DFT results

## orthorhombic Ta$_3$I$_7$ [#64]
r2SCAN+rVV10 results
formation energy: -0.5 eV per atom

## Ba2Au4AlSn3 [P-4m2]
DFT-r2SCAN results
states at Fermi level with spin-orbit coupling: 0.42 per eV per atom

## monoclinic GaAg$_2$Sr$_2$ [#12]
DFT-r2SCAN results
colour CIELAB (L*): 82
colour CIELAB (a*): 1
colour CIELAB (b*): 1
colour CIELAB (C*): 1

## ZnSi2P3 [Imm2]
DFT-r2SCAN results
reflectance (450 nm): 31 %
reflectance (550 nm): 29 %
reflectance (633 nm): 29 %
reflectance (650 nm): 32 %

## tetragonal Ga$_2$InIr$_3$ [#123]
DFT-r2SCAN results
mean interband ε2 from 800 to 2500 nm: 19

## orthorhombic Ga$_2$NiYb [#63]
DFT-r2SCAN results
shear modulus: 39.3 GPa
Young's modulus: 101 GPa
Poisson ratio: 0.29
density: 8.99 g/cm³
hydrostatic bulk modulus: 76.5 GPa
universal anisotropy index: 0.98

## HoHP4O12 [P21/c]
DFT-r2SCAN results
remark: 4f levels left out
gap slope with pressure: 78.5 meV/GPa
computed gap slope with log volume: -2.91 eV
computed least direct gap slope with log volume: -3.55 eV
hydrostatic bulk modulus: 37.1 GPa

## beta-AgMgSb
DFT-r2SCAN results
states at the Fermi level: 0.098 per eV per atom